Simulation summary

Calculations on the (110) facet of CuBe2GaSe4 (space group No. 82) with r²SCAN yield an E_surf of 0.9 J m⁻².
Calculations on the (11-24) facet of TiBeSi (space group No. 194) with r²SCAN yield an E_surf of 2.1 J m⁻².
Calculations on the (111) facet of Zr3TiO (space group No. 221) with r²SCAN yield an E_surf of 1.9 J m⁻².
With r²SCAN, we obtain for the (001) surface of Cr8Ni3Al (space group C2/m) an E_surf of 2.1 J m⁻².